DFT results

| formula | symmetry | theory | calculated band gap [eV] | observed |
|---|---|---|---|---|
| Sc12Ga3SbO24 | R3 | HSE06 | 3.84 | - |
| triclinic Ti5Li11O16 | P-1, #2 | HSE06 | 4.07 | - |
| trigonal PtZnTeO6 | P312, #149 | DD-r2SCANH with spin-orbit coupling | 3.66 | - |
| In8Ga3AlAs12 | I-4 | HSE06 | 0.73 | - |
| monoclinic Sr3C4Te | C2/m, #12 | DD-RSH-CAM with spin-orbit coupling | 2.35 | - |
| orthorhombic Sn4SrBa3O12 | Pmmm, #47 | r2SCANh | 2.69 | - |
| trigonal zinc tantalate | P321, #150 | r2SCANh | 4.75 | ZnTa2O6 (Pbcn): band gap = 4.36 eV |
| Th4MnFe3Si4 | P-42m | HSE06 | 0.00 | - |
| tetragonal ZrCaLiNaF8 | I-4, #82 | HSE06 | 8.60 | - |
| orthorhombic AlBe2SbTe2 | Cmc21, #36 | HSE06 | 2.14 | - |
| FeOCl-type titanium nitride iodide | - | HSE06 | 0.44 | - |
| triclinic In13CmSe21 | P1, #1 | HSE06 | 1.36 | - |
| monoclinic Al4La4BaLi10SiO20 | Cm, #8 | PBE0 | 7.12 | - |
| CuNbWO6 | R3 | HSE06 | 2.24 | - |
| monoclinic Pb2SiO5 | C2/c, #15 | G0W0 with spin-orbit coupling | 3.39 | - |
| monoclinic HfAu2CaO4 | C2/c, #15 | HSE06 | 3.34 | - |
| monoclinic HfGa2Ba4TeO12 | C2/m, #12 | DD-r2SCANH with spin-orbit coupling | 3.84 | - |
| Ag2CuAl2V3O12 | C2/c | r2SCAN+rVV10 | 1.06 | - |
| triclinic Lu16O23 | P1, #1 | DD-r2SCANH with spin-orbit coupling | 2.84 | - |
| hexagonal GaZnLa3S7 | P63, #173 | HSE06 | 3.15 | - |
| triclinic Bi15NaO8F32 | P1, #1 | HSE06 | 1.99 | - |
| orthorhombic AuTlS2 | Pmna, #53 | r²SCAN | 0.14 | - |
| tetragonal AcKO | P4/nmm, #129 | r²SCAN | 0.00 | - |
| monoclinic CdK2GeO4 | Pc, #7 | HSE06 | 3.98 | - |
| monoclinic Sn4Al7Mg4Na15O30 | C2, #5 | HSE06 | 5.45 | - |
| CsCuPd3Se4 | P3m1 | DD-RSH-CAM with spin-orbit coupling | 2.07 | - |
| orthorhombic Ga2Ba2O5 | Imma, #74 | r2SCAN+U | 1.78 | - |
| V4ZnSi7 | C2/c | r²SCAN | 0.00 | - |
| monoclinic GaO2H2Cl | C2/m, #12 | r²SCAN | 4.60 | - |
| tetragonal Sn2MgSrO6 | P42/nmc, #137 | HSE06 | 3.88 | - |
| monoclinic Sc6GeSe5 | C2/m, #12 | HSE06 | 0.00 | - |
| Al2AsP | P3m1 | HSE06 | 2.40 | - |